{"formula": "rutile TiO2", "sg": "P42/mnm", "case": "+1.8% shear strain between [110] and [001]", "xc": "WC", "theoretical band-gap energy [eV]": 1.84, "experimental value": "unstrained TiO2 (rutile, P42/mnm): band gap 3.0 eV (direct)"}
{"formula": "zirconium nitride bromide", "case": "2D slab", "xc": "HSE06@PBE", "theoretical band-gap energy [eV]": 3.09}
{"formula": "AlVSe4", "sg": "I-4", "xc": "DFT-PBEsol", "remark": "doubtful: the gap is so narrow that the bands may be inverted", "me* [mₑ]": 0.70}
{"formula": "InGaAl₂N₄", "sg": "P-42m, No. 111", "case": "[110], [001] shear strain component = +2.25%", "xc": "DFT-PBEsol", "hole effective mass (harmonic mean over directions) [mₑ]": 0.483, "E_strain [meV/atom]": 2.452, "shear stress τ [GPa]": 2.971}
{"formula": "HfZr3O8", "sg": "Pmm2", "case": "-2.4% uniaxial strain along [010], other dimensions held", "xc": "DFT-PBEsol", "avg. NN distance rNN [angstrom]": 2.058, "d_min(O–first shell) [angstrom]": 2.044, "maximum distance from O to its first-shell neighbors [angstrom]": 2.587}
{"formula": "MnCoNi2", "sg": "Pmmm", "case": "+1% biaxial strain in the (010) plane", "xc": "PET-OMat-S (machine-learned potential)", "E_strain [meV/atom]": 1.107, "mean in-plane stress (negative in compression) [GPa]": 1.495}
{"formula": "4H-carborundum", "case": "+1.5% isotropic strain within the (0001) plane", "xc": "HSE06@PBE", "theoretical band-gap energy [eV]": 3.13, "experimental value": "unstrained SiC (4H, P63mc): band gap 3.23 eV (approximate)"}
{"formula": "β-antimony tritelluride", "xc": "DFT (LDA)", "remark": "doubtful: it includes the strain energy of another functional's geometry", "formation energy per atom [eV per atom]": -0.06, "experimental value": "Sb2Te3 (R-3m): formation enthalpy -0.121 eV/atom (298 K, EMF)"}